First-principles data

Q: What does DFT (r2SCAN) give for ScCuSi (P63/mmc) ((0001) biaxial strain, ε = -1.6%)?
A: The volume is 16 Å³ per atom.

Task: estimate the DFT (LDA) result for Ta7W (Cmmm).
Answer: volume 17 Å³ per atom